First-principles data

Q: What does DFT-HSE06 give for an In atom (bonded to 4 O at 2.00 to 2.09 Å; 3.4 Å into the amorphous In2O3 from the interface) in a stack of amorphous HfO2 on amorphous In2O3 (remark: one small model of the interface)?
A: The In IAO charge (ground state) is 1.20 e.

Q: What does DFT-HSE06 give for an In atom (bonded to 6 O at 2.13 to 2.19 Å; 5.0 Å into the amorphous InGa3Zn2O8 from the interface) in a stack of non-crystalline HfO<sub>2</sub> layer over a non-crystalline InGa<sub>3</sub>Zn<sub>2</sub>O<sub>8</sub> underlayer (remark: one small model of the interface)?
A: The In IAO charge (ground state) is 1.20 e.

Task: estimate the DFT-HSE06 result for an In atom (bonded to 5 O at 2.06 to 2.28 Å; 4.1 Å from the defect's centre; 2.5 Å into the amorphous InGaZnO4 from the interface) at an O vacancy with added H (charge +3; 0.2 Å into the amorphous InGaZnO4 from the interface) in a stack of non-crystalline HfO<sub>2</sub> layer over a non-crystalline InGaZnO<sub>4</sub> underlayer (remark: one small model of the interface; includes a wider rearrangement of the stack; atoms move off their sites; the passivant doesn't stay bonded at the defect).
Answer: In IAO charge (ground state) 1.20 e

Q: What does DFT-HSE06 give for an In atom (bonded to 5 O at 2.09 to 2.18 Å; 1.5 Å into the amorphous In3GaZn2O8 from the interface) in a stack of non-crystalline HfO<sub>2</sub> layer over a non-crystalline In<sub>3</sub>GaZn<sub>2</sub>O<sub>8</sub> underlayer (remark: one small model of the interface)?
A: The In IAO charge (ground state) is 1.16 e.

Q: What does DFT-HSE06 give for an In atom (bonded to 5 O at 2.12 to 2.35 Å and 1 N at 2.26 Å; bonded to the added N; 1.0 Å into the amorphous InGaZnO4 from the interface) at an O vacancy with added NH (charge +2; 1.4 Å into the amorphous InGaZnO4 from the interface) in a stack of non-crystalline Al<sub>2</sub>O<sub>3</sub> layer over a non-crystalline InGaZnO<sub>4</sub> underlayer (remark: one small model of the interface; includes a wider rearrangement of the stack; the passivant doesn't stay bonded at the defect)?
A: The In IAO charge (ground state) is 1.21 e.

Q: What does DFT-HSE06 give for an In atom (bonded to 5 O at 2.05 to 2.17 Å; 2.2 Å from the defect's centre; 1.1 Å into the amorphous In3GaZn2O8 from the interface) at an O vacancy (charge +2; 0.1 Å into the amorphous In3GaZn2O8 from the interface) in a stack of non-crystalline Al<sub>2</sub>O<sub>3</sub> layer over a non-crystalline In<sub>3</sub>GaZn<sub>2</sub>O<sub>8</sub> underlayer (remark: one small model of the interface; includes a wider rearrangement of the stack; atoms move off their sites)?
A: The In IAO charge (ground state) is 1.25 e.

Q: What does DFT-HSE06 give for an In atom (bonded to 6 O at 2.09 to 2.38 Å; 6.5 Å into the amorphous InGa3Zn2O8 from the interface) in a stack of amorphous Al2O3 on amorphous InGa3Zn2O8 (remark: one small model of the interface)?
A: The In IAO charge (ground state) is 1.19 e.